Formula & Space group & Case & Theory & Result \\
\hline
B2 ZrRu & Pm-3m & under biaxial strain of -1.5% in the (001) plane & DFT (PBE) & density of states within about 0.2 eV of the Fermi level 0.314 states/eV per atom; Drude plasma energy (mean over directions) 4.842 eV; Drude plasma energy (in the basal plane) 4.923 eV; Drude plasma energy (along c) 4.676 eV; resistivity times mean free path, ρλ (mean over directions) 16.41 10⁻¹⁶ Ω m²; resistivity times mean free path, ρλ (in the basal plane) 15.88 10⁻¹⁶ Ω m² \\
SrAl$_2$ & Fd-3m & fixed SrRh$_2$ cell & DFT (PBEsol) & density of states within about 0.2 eV of the Fermi level 0.460 states/eV per atom; Drude plasma energy (mean over directions) 5.180 eV; resistivity times mean free path, ρλ (mean over directions) 12.39 10⁻¹⁶ Ω m² \\